compound; space group; system; theory; result
InGaSTe; P-3m1; -1.5% biaxial strain parallel to (0001); PET-MAD-S 1.6+D3(BJ) (machine-learned potential); lowest optical phonon at the zone centre (negative if imaginary) 20.66 cm⁻¹
ZrSnO4; I41md; -; HSE; lowest optical phonon at the zone centre (negative if imaginary) 83.00 cm⁻¹
CuAlTe2; I-42d; -2.4% biaxial strain in the (001) plane, other dimensions held; GGA-PBEsol; lowest optical phonon at the zone centre (negative if imaginary) 51.44 cm⁻¹
ZrAl2; P6/mmm; -3% uniaxial strain along [1-100]; r²SCAN; lowest optical phonon at the zone centre (negative if imaginary) 150.6 cm⁻¹
cubic zinc peroxide; -; +1% biaxial strain parallel to (001); r²SCAN; lowest optical phonon at the zone centre (negative if imaginary) 128.9 cm⁻¹
SnCuGe; F-43m; -; GGA-PBEsol; lowest optical phonon at the zone centre (negative if imaginary) 119.8 cm⁻¹
NaGaAs; C2/m; under an applied pressure of 1.5 GPa; PET-MAD-S 1.6 (machine-learned potential); lowest optical phonon at the zone centre (negative if imaginary) 84.59 cm⁻¹
Ca4Zr3O10; I4/mmm; -; MACE-MPA-0 (machine-learned potential); lowest optical phonon at the zone centre (negative if imaginary) -159.2 cm⁻¹
In7N2P4As; R3m; -; r²SCAN; lowest optical phonon at the zone centre (negative if imaginary) 29.11 cm⁻¹
Ba2CN2F2; P-3m1; -; GGA-PBEsol; "lowest optical phonon at the zone centre (negative if imaginary) 51.06 cm⁻¹; mean electronic relative permittivity 2.837; long-wavelength refractive index (mean over directions) 1.684; birefringence (extraordinary less ordinary index) 0.192"
MgCdZn2S4; I-42m; +0.75% strain applied along the [110] axis; r²SCAN; "lowest optical phonon at the zone centre (negative if imaginary) 77.01 cm⁻¹; mean electronic relative permittivity 4.972; long-wavelength refractive index (mean over directions) 2.230"
Ti2MoAl; P42/mmc; -; HSE; lowest optical phonon at the zone centre (negative if imaginary) -58.53 cm⁻¹
InGaPAs; R3m; -; GGA-PBEsol; lowest optical phonon at the zone centre (negative if imaginary) 40.52 cm⁻¹
rock-salt yttrium nitride; -; [001]–[110] shear strain: +1.2%; GGA-PBEsol; lowest optical phonon at the zone centre (negative if imaginary) 187.7 cm⁻¹
CsKCaBrI3; Imm2; -; r²SCAN; lowest optical phonon at the zone centre (negative if imaginary) -39.54 cm⁻¹
TaInO2; R-3m; -; HSE; lowest optical phonon at the zone centre (negative if imaginary) 37.58 cm⁻¹